When Y3Sc2GaN6 in C2/m, monoclinic is calculated with MACE-MPA-0 (machine-learned potential), the volume per atom is 13.0 Å3/atom. We ran HSE06 on ordered In0.25Al0.75N in Pmm2, orthorhombic and found that its theoretical E_g (direct) is 3.326 eV. When GaPOS3 in P1, triclinic (uniaxial [001] strain of +2.4%, laterally clamped) is calculated with r2SCAN, the ε_s is 7.1. When BaMgAu in P-6m2, hexagonal is calculated with LDA, the density of states within about 0.2 eV of the Fermi energy is 0.625 states/eV per atom and the average electron speed at the Fermi level is 5.309 10⁵ m/s. When CuTe in P42/mnm, tetragonal is calculated with PBEsol, the density of states within about 0.2 eV of the Fermi energy is 0.751 states/eV per atom. When ordered VI0.75Br1.25 in Cm, monoclinic is calculated with rVV10 (remark: not the ground state; doubtful), the directionally averaged hole effective mass (harmonic mean) is 2.826 m0. As measured, unstrained SrO (rock-salt, Fm-3m) has a refractive index of 1.87 (at 589 nm). We ran HSE06+BSE on NaCl-type SrO ((110) biaxial strain, ε = -1.2%) and found that its 589 nm refractive index with excitonic contributions included is 2.080. We ran r²SCAN+SOC on Au2InSn2Sb in P-4m2, tetragonal and found that its density of states within about 0.2 eV of the Fermi energy is 0.397 states/eV per atom. When KRb4CuO2Se in P4/mmm is calculated with HSE06, the theoretical energy band gap is 2.24 eV. We ran HSE06 on Fr2CuAgO4 in Amm2, orthorhombic (uniaxial [100] strain of +3%, laterally clamped) and found that its ⟨d_NN⟩ is 2.156 angstrom, its shortest O–neighbor distance in the first coordination shell is 1.837 angstrom and its first-shell O bond distance (max.) is 2.004 angstrom. We ran optPBE-vdW on CaInSCl in R3m, rhombohedral and found that its volume per atom is 28.9 Å3/atom. We ran r2SCAN on RhAl in P4/mmm, tetragonal (fixed AgAl cell) and found that its density of states within about 0.2 eV of the Fermi energy is 0.590 states/eV per atom, its average electron speed at the Fermi level is 5.770 10⁵ m/s, its direction-averaged Drude plasma frequency is 6.526 eV, its Drude plasma frequency for light polarized in the basal plane is 5.652 eV, its c-axis Drude plasma frequency is 7.991 eV and its directionally averaged resistivity–mean free path product is 8.609 10⁻¹⁶ Ω m². When CsRbAgSb in Ama2, orthorhombic is calculated with PBEsol, the formation energy from the elements is -0.37 eV atom⁻¹. When Hf3Rh6Zn2Ga in Immm, orthorhombic is calculated with vdW-DF-C09, the density of states within about 0.4 eV of the Fermi energy is 0.465 states/eV per atom. When RaMgPH in P3m1, trigonal is calculated with HSE06, the minimum optical phonon frequency ω_min at the Γ point (imaginary modes negative) is 119.4 cm^-1. When HfTiCu in P4/nmm, tetragonal is calculated with LDA, the density of states within about 0.2 eV of the Fermi energy is 0.649 states/eV per atom. We ran HSE06 on MgCd4Te2Se3 in P1, triclinic and found that its theoretical E_g (direct) is 1.830 eV and its directionally averaged hole effective mass (harmonic mean) is 0.330 m0. We ran PBEsol on BaZn4Si3 in P4/mmm, tetragonal and found that its density of states within about 0.2 eV of the Fermi energy is 0.227 states/eV per atom, its polycrystalline shear modulus in the Voigt-Reuss-Hill approximation is 45.11 GPa, its Young's modulus E in the Hill approximation is 112.8 GPa, its elastic stiffness constant C11 is 123.9 GPa, its elastic stiffness constant C12 is 47.83 GPa and its elastic stiffness constant C13 is 49.61 GPa. When Li2ScBiTe4 in P2/m is calculated with HSE06, the minimum optical phonon frequency ω_min at the Γ point (imaginary modes negative) is 35.67 cm^-1. When Hf2SnGeO8 in C222 is calculated with SevenNet-0+D3(BJ) (machine-learned potential), the polycrystalline shear modulus in the Voigt-Reuss-Hill approximation is 47.57 GPa, the Young's modulus E in the Hill approximation is 130.3 GPa, the maximum zone-centre phonon frequency ω_max of the modelled cell is 838.0 cm^-1, the excess enthalpy over a mechanical mixture of I-4m2 HfSnO4 and I-4m2 HfGeO4 is 4.166 meV/atom, the Voigt-Reuss-Hill Poisson ratio ν_VRH is 0.370 and the isotropic aggregate V_P is 5.711 km/s. When ReFeNi in P3m1, trigonal is calculated with LDA (remark: not the ground state), the net magnetization is 0.00 μ_B/atom. We ran r2SCAN on LaCuGa2Al in I-4m2, tetragonal (fixed LaAgGa2Al cell) and found that its room-temperature resistivity is 25.2 μΩ·cm. We ran HSE06 on MgCd5Se6 in C222, orthorhombic and found that its theoretical E_g (direct) is 1.827 eV. When hexagonal HfB2 (+2.25% equibiaxial strain in (10-10), other strain components zero) is calculated with PET-MAD-S 1.6 (machine-learned potential), the minimum optical phonon frequency ω_min at the Γ point (imaginary modes negative) is 385.1 cm^-1.